| compound | symmetry | case | method | remark | result |
|---|---|---|---|---|---|
| zinc-blende ZnS(110), with one H2S for each top Zn, a third of them split into SH and H | - | those unreacted S-H bonds that were held in place (6 per cell) around the step S-H* + SiMe3(NMe2) → S-SiMe3* + HNMe2, 1.2 nm² cell | finite-field PBEsol | not checked against measurements; each bond is taken as a local mode | total integrated IR intensity of their stretching bands before the step (out-of-plane polarization) 76 km/mol |
| TiN(111) slab capped by a complete layer of NH in place of the next N plane | - | O atom (bonded to H, and to Ti of the surface) of intact adsorbed OH, surface coverage 1.08 nm⁻² | PBEsol ΔSCF on r²SCAN+rVV10 geometries | not checked against measurements; an idealized termination; a bond of the surface opens | O 1s BE shift from O with 2 bonded H neighbors in H2O vapor (WF of the adsorbate-free surface added) -5.02 eV |
| β-Si3N4(0001) with 6.0 NH2 and 6.0 NH per nm² | - | reaction N-H* + HfCl4 → N-HfCl3* + HCl (first ligand exchange), 1.50 nm² cell | rev-vdW-DF2//r²SCAN+rVV10 | r2SCAN+rVV10 missed its lab check on barriers; a higher saddle may lie on the way; a lower path may exist; the path ends above the lowest product, and the step's own rise may be far lower | overall activation energy, largest rise from any state to a later one, with desorption included 1.09 eV |
| unsupported MgO(100) film (NaCl structure, Fm-3m, 7 cation layers) | - | unpassivated slab, 3×3 in-plane supercell, 1 Ba in place of Mg per 79 Å², dopants in the outermost cation plane | LDA on r²SCAN+rVV10 geometries | not checked against measurements | solution energy (taking up rock-salt BaO and giving off rock-salt MgO) -0.232 eV per Ba; doping-induced change in the vacuum level difference (dopant-side surface minus opposite surface) -1.31 eV |
| WSi2 | I4/mmm | Pd on W's site | PBEsol on r²SCAN geometries | not checked against measurements; may not be converged with the cell's size | defect formation energy of dissolved Pd, chemical potentials fixed by bulk Pd and bulk W 1.79 eV |
| interstitial H near the interface of nitrided SiO2 on 4H-SiC(11-20) | - | 2.1 Å into the amorphous SiO2 from interface 1, bonded to 1 N at charge +1, bonded to 1 Si at charge -1 | TASK | one site in one model; one charge is only metastable; its rebonding leaves an atom further out short of a bond; its depth differs with its charge; the same calculation in HSE06 missed its lab check | +1/0 CTL referenced to the 4H-SiC VBM 3.03 eV |
| amorphous Ga-Zn oxide (Ga:Zn = 5:1) | - | O atom (bonded to 3 Ga; 2.61 Å from the defect) at an O vacancy holding one H (charge -1; as H on metal; the missing O was bonded to 3 Ga; nearest metals Ga at 1.9 Å, Ga at 2.0 Å, Ga at 2.5 Å, Ga at 2.9 Å and Zn at 3.0 Å) | r2SCAN | not checked against measurements; a learned potential made the glass; metals trap two of the electrons; includes a lasting rearrangement of the glass; without the cell's charged background, about 0.2 eV higher per unit of positive charge; with the core hole its sign may differ | ΔE_B(O 1s, initial state) with respect to the pristine-film O average -0.85 eV; initial-state O 1s core-level binding energy shift relative to the same atom in the defect-free structure -0.35 eV |
| otherwise H-covered Ge(001)-2×1 | - | reaction Ga(CH3)3(g) → Ga(CH3)2* + CH3* (dissociative adsorption; Ga(CH3)2 goes to the Ge atom and CH3 to the Sn atom) at neighbouring atoms of two dimers in one row (bare Ge and bare Sn), 2.56 nm² cell | HSE06-D3(BJ)//r²SCAN+rVV10 | not checked against measurements | E_ads of the unreacted molecule (negative = bound) -0.82 eV; energy of reaction, from isolated reactants to product -2.08 eV |